First-principles data

dissociation of adsorbed RhCl3 into adsorbed RhCl2 and Cl on C2H5-precovered Rh(111) (5.0 C2H5 per nm²), 1.01 nm² cell | harmonic transition-state theory on RPBE//rev-vdW-DF2 (remark: no saddle, and the path may rise further; may be too fast, as any rise to the separated fragments isn't counted) | log10 of the reaction probability per collision from the gas (300 °C, if the layer doesn't block it) 0.0
reaction Mo(CH2CHCH2)Cp(CO)2* → Mo(cyclo[CCHCHCHCH])(CH2CHCH2)(CO)2* + H* on Mo(321) precovered with 10.8 H per nm², 1.67 nm² cell | harmonic transition-state theory on r2SCAN+rVV10//rev-vdW-DF2 (remark: the same calculation in rev-vdW-DF2 missed its lab check on clean surfaces' barriers; the barrier may be too high, as the path starts above the reactants' lowest state; the barrier may be too low, as DFT didn't follow the whole path; may be too fast, as any rise to the separated fragments isn't counted) | log10 of the reaction probability per collision from the gas (300 °C, if the layer doesn't block it) 0.0
the reaction Ru(cymene)(chd)* → Ru(cyclo[CH2CHCHCHCHCH])(cymene)* + H* on Ru(0001) precovered with 5.0 O per nm², 1.59 nm² cell, chd: 1,3-cyclohexadiene, cymene: p-cymene | harmonic transition-state theory on rev-vdW-DF2 (remark: this method missed its lab check on clean surfaces' barriers; any barrier to entering the layer is left out; may be too fast, as any rise to the separated fragments isn't counted) | log10 of the reaction probability per collision from the gas (300 °C, if the layer doesn't block it) 0.0